First-principles data

HSE06 ΔSCF on r2SCAN geometries predicts that Zr on La's site next to a vacancy of O in hexagonal La2O3 in P-3m1 (charge +1, on the O site with 6 La at 2.73 Å, atom: O with 1 Zr at 2.05 Å and 3 La at 2.43 to 2.47 Å, 2.1 Å from the defect) (remark: such values missed their lab check) has a core-level O 1s binding-energy shift (relative to the same site in the perfect crystal) of 0.47 eV and a core-level O 1s binding-energy shift (relative to the mean over O's sites in the perfect crystal) of 0.60 eV.